OH-terminated amorphous HfO2 (6.7 OH nm⁻²), surface Hf atom (bonded to 6 O, and to N of the adsorbate; 3.0 Å below the adsorbate-free surface's top heavy atom) beside the adsorbed product of the step O-H* + Hf(NMe2)4 → O-Hf(NMe2)3* + HNMe2, 0.84 nm⁻² coverage; r²SCAN ΔSCF on r²SCAN+rVV10 geometries (remark: its lab check passed, but had no case like this; one small patch, and a learned potential made the glass; its calibration, in a metal, may not carry over; the product may have lower forms; less sure for a transition metal in a compound); Hf 4f7/2 binding energy (referenced to the vacuum level of the adsorbate-free surface, calibrated to one measured line) 21.04 eV
hydroxylated α-cristobalite SiO2(101) (single silanols, 4.9 OH/nm²), Hf atom (in C12H29HfO4; bonded to 4 O, and to 2 O of the surface) of reacted Hf(OiPr)4 (turned into C12H29HfO4 (with H from the slab, on O)), 0.61 nm⁻² coverage; r²SCAN ΔSCF on r²SCAN+rVV10 geometries (remark: its lab check passed, but had no case like this; its calibration, in a metal, may not carry over; other products may be lower; less sure for a transition metal in a compound); Hf 4f7/2 binding energy (referenced to the vacuum level of the adsorbate-free surface, calibrated to one measured line) 21.43 eV
hydroxylated monoclinic ZrO2(-111), with 4.5 bridging OH per nm², Hf atom (in C9H24HfN3; bonded to 3 N, and to 2 O of the surface) of the adsorbed product of the step O-H* + Hf(NEtMe)4 → O-Hf(NEtMe)3* + HNEtMe, coverage 0.75 per nm²; HSE06 ΔSCF on r²SCAN+rVV10 geometries (remark: its lab check passed, but had no case like this; its calibration, in a metal, may not carry over; the product may have lower forms; less sure for a transition metal in a compound); Hf 4f7/2 binding energy (referenced to the vacuum level of the adsorbate-free surface, calibrated to one measured line) 20.07 eV
Si(100)-(2×1), with one OH and one H on each dimer, and every OH on the same side of the row, Hf atom (in C12H33HfN4; bonded to 4 N, and to O of the surface) of reacted Hf(NEtMe)4 (turned into C12H33HfN4 (with H from the slab, on O)), coverage 0.42 per nm²; PBEsol ΔSCF on r²SCAN+rVV10 geometries (remark: its lab check passed, but had no case like this; its calibration, in a metal, may not carry over; other products may be lower; less sure, as electrons probably drifted into a level that the hole pulls down; less sure for a transition metal in a compound); Hf 4f7/2 binding energy (referenced to the vacuum level of the adsorbate-free surface, calibrated to one measured line) 19.72 eV
gaseous tetraisopropoxohafnium (Hf(OiPr)4), Hf atom (bonded to 4 O), isolated molecule; r²SCAN ΔSCF on r²SCAN+rVV10 geometries (remark: its lab check passed, but lacked some of these elements; its calibration, in a metal, may not carry over; less sure for a transition metal in a compound); Hf 4f7/2 ionization potential (IP, relative to vacuum, aligned to one experimental line) 21.21 eV
beta-Si3N4 (0001) (clean surface), Hf atom (bonded to 4 N, and to 3 N of the surface) of intact adsorbed Hf(NMe2)4, 0.67 nm⁻² coverage; r²SCAN ΔSCF on r²SCAN+rVV10 geometries (remark: its lab check passed, but had no case like this; the surface is metastable, as it has a lower form; partly dissociated, with a bond stretched by over 18%; its calibration, in a metal, may not carry over; less sure, as electrons probably drifted into a level that the hole pulls down; less sure for a transition metal in a compound); Hf 4f7/2 binding energy (referenced to the vacuum level of the adsorbate-free surface, calibrated to one measured line) 22.11 eV